Calculated properties

According to PBEsol on HSE06 geometries, As on N's site in wurtzite AlN [P63mc] (charge +1, spin 1/2, about C3v symmetry, nucleus: As with 4 Al at 2.27 to 2.47 Å, part of the defect and with the most spin) has a quadrupole coupling eQVzz/h of ⁷⁵As of 273 MHz and a net spin on the atom (in its Voronoi cell) of 0.429 electrons. At the r2SCAN on HSE06 geometries level, the (V(As)–V(Ga)) defect complex in gallium(III) arsenide (charge +1, spin 1/2, about Cs symmetry, nucleus: As with 3 Ga at 2.45 Å, with the most spin) (remark: sensitive to the k-mesh; rough, as it's sensitive to the k-mesh) shows a quadrupole coupling eQVzz/h of ⁷⁵As of 61.5 MHz.